- Mn2Al3Si3O11(OH)3 (P21/m): GGA-PBE C33 249 GPa, C44 51.5 GPa, C66 83.3 GPa
- Ca12Al14O33 (I-4), on the r2SCAN structure: evGW0 calculated minimum direct band gap 4.28 eV [experiment: Ca12Al14O33 (C12A7, I-43d): band gap 7.0 eV]